cation-first Ge7Sn/GaAs interface with GaAs under +0.7% strain; VASP (LAK) (remark: positive if it keeps its carrier in the second material); conduction band offset: -0.213 eV
cation-first Ga3InPAs3/GaAs interface with GaAs under −0.5% strain; HSE06 with PBE spin-orbit shift and PBE potential alignment (remark: positive if it keeps its carrier in the second material); conduction band offset: -0.127 eV
anion-first AlIn3As2Sb2-on-In2AsSb heterojunction at a strain of +0%; VASP (PBE) (remark: positive if it keeps its carrier in the second material); conduction band offset: 0.145 eV